Compound; Space group; Theory; Constant-volume specific heat capacity at 298 K [kJ/(kg K)]
hexagonal C1 Ca1 K2 O8 Si2; P6₃22; r2SCAN; 0.755
tetragonal Ag2 B1 In1 S4; I4̄; r2SCAN; 0.368
rhombohedral H1 K1 N1 O2 P1; R3̄; r2SCAN; 0.756
tetragonal Al1 Ga1 Mg1 O4; P4₁22; r2SCAN; 0.647
tetragonal Ba2 F2 Te1; I4/mmm; r²SCAN+rVV10; 0.269
monoclinic Ag2 F8 Mg3; C2/m; r2SCAN; 0.623
La3MgAlSe7; P63; r²SCAN+rVV10; 0.278
rhombohedral B2 Co1 Ge1 O6; R3̄; r²SCAN+U; 0.600